First-principles data

- GaYBaS4 (No. 11), CB electrons: r2SCAN + SOC Seebeck coefficient at 300 K and a carrier concentration of 1e+18 cm⁻³ -441 μV K⁻¹, Seebeck coefficient at 300 K and a carrier concentration of 1e+19 cm⁻³ -248 μV K⁻¹, Seebeck coefficient at 300 K and a carrier concentration of 1e+20 cm⁻³ -88 μV K⁻¹, Seebeck coefficient at 300 K and a carrier concentration of 1e+21 cm⁻³ -19 μV K⁻¹
- TiSr3O5 (No. 140): r²SCAN minimum Ti–O interatomic distance 1.80 angstrom, minimum Sr–O interatomic distance 2.45 angstrom
- hexagonal InFeO3 (No. 194), at 300 K: r2SCAN+U percentage ratio of third-order to harmonic forces under classical thermal sampling 15, percent 4-phonon contribution to τ⁻¹ of heat-carrying phonons 3, percentage of lattice thermal conductivity from wave-like tunnelling 1
- Hf3CeO8 (No. 1): r²SCAN energy above hull (E_hull) 56 meV per atom, cohesive energy 7.54 eV atom⁻¹, theoretical density 9.43 g cm⁻³, heat of formation with spin-orbit effects included -3.722 eV atom⁻¹
- VZrO4F (No. 12), p-type carriers: HSE06 + SOC (remark: The holes are so heavy that they may hop rather than move in bands, which the calculation assumes) Seebeck coefficient at 900 K and a carrier concentration of 1e+18 cm⁻³ 814 μV K⁻¹, Seebeck coefficient at 900 K and a carrier concentration of 1e+19 cm⁻³ 616 μV K⁻¹, Seebeck coefficient at 900 K and a carrier concentration of 1e+20 cm⁻³ 417 μV K⁻¹, Seebeck coefficient at 900 K and a carrier concentration of 1e+21 cm⁻³ 214 μV K⁻¹
- NiZrGe (No. 62): HSE06 + SOC intrinsic carrier density at 300 K 1.5e+20 cm^-3, intrinsic carrier density at 600 K 2.2e+20 cm^-3, intrinsic carrier density at 900 K 3.8e+20 cm^-3
- HfFe2Ba3O8 (No. 164): r2SCAN+U (remark: has imaginary modes) most negative phonon frequency -105 cm-1, ω_max 821 cm-1, ω_LO,max at Γ 812 cm-1
- K2CuNbSe4 (Fddd): r2SCAN + SOC undoped electrical conductivity over relaxation time along the a axis at 900 K 0.00026 ×10¹⁸ per Ω m s, intrinsic b-axis conductivity per unit relaxation time (σ_b/τ) at T = 900 K 0.00010 ×10¹⁸ per Ω m s, intrinsic σ/τ along c at 900 K 1.5e-05 ×10¹⁸ per Ω m s